First-principles data

Q: What does r2SCAN shifted to the HSE06 gap give for tetragonal LiAgAl2Se4 (I-4, tetragonal)?
A: The direct absorption onset at α = 1 μm⁻¹ is 3.29 eV, the calculated absorption edge offset above E_g is 0.15 eV, the direct absorption onset at α = 10 μm⁻¹ is 4.14 eV, the optical absorption coefficient for vertical transitions at a wavelength of 589 nm is 0.00 per μm and the theoretical maximum power conversion efficiency of a 0.5 μm thick solar cell from direct absorption is 2.3 %.